* Si diffusion along the Σ5(210)[001] symmetric tilt GB in bcc Mo: PBEsol (remark: the same calculation in r2SCAN missed its lab check) migration energy of the Si–vacancy pair on Mo sites along [001] 1.64 eV, migration energy of the Si–vacancy pair on Mo sites along [1-20] 2.74 eV, barrier to silicon migration by an interstitial or interstitialcy mechanism along [001] 1.35 eV